Computed values

gas-phase dissociative electron attachment e⁻ + GeMeF → GeF⁻ + CH3
functional: CCSD(T)//ωB97X-D3(BJ)
remark: not checked against measurements
E_th (thermochemical, 0 K): 1.82 eV

the gas-phase dissociative ionization e⁻ + SnCl2(AsH3) → SnCl(AsH3) + Cl⁺ + 2 e⁻
functional: PBE0-D3(BJ)//ωB97X-D3(BJ)
remark: not checked against measurements
E_th (thermochemical, 0 K): 16.91 eV

the gas-phase ion-pair formation e⁻ + BH2(OMe) → BH2⁺ + OCH3⁻ + e⁻
functional: r2SCAN-D4//ωB97X-D3(BJ)
remark: not checked against measurements
E_th (thermochemical, 0 K): 12.83 eV

gas-phase ion-pair process e⁻ + Ta(SH)₂ → Ta(SH)⁺ + SH⁻ + e⁻
functional: B2GP-PLYP-D3(BJ)//ωB97X-D3(BJ)
remark: not checked against measurements; a ground state's spin is unsure; spin-contaminated
E_th (thermochemical, 0 K): 8.97 eV